First-principles data

The recoil ejection of SiCl from the surface of chlorine-terminated silicon (111) surface with one Cl on each topmost atom (kick along the outward normal to the group SiCl as a whole, which has 3 Si-Si bonds to the surface and whose Si lies 2.06 Å below the highest atom, 1.15 nm² cell at 0 K, one trajectory after a recoil of 8.435 eV) was studied in r²SCAN molecular dynamics, where its outward normal displacement Δz of SiCl at 10.17 fs equals 0.51 Å, its outward normal displacement Δz of SiCl at 21.46 fs equals 1.01 Å, its outward normal displacement Δz of SiCl at 36.68 fs equals 1.56 Å, its outward normal displacement Δz of SiCl at 53.64 fs equals 2.02 Å, its outward normal displacement Δz of SiCl at 78.43 fs equals 2.55 Å and its outward normal displacement Δz of SiCl at 106.38 fs equals 3.03 Å.